Computed values

PtCo8 in I4/mmm, #139 was studied in HSE06 hybrid DFT, where its computed electronic band gap equals 0.00 eV.
Cu2AlInO4 in R-3m, #166 was studied in CAM-B3LYP, where its computed electronic band gap equals 5.23 eV.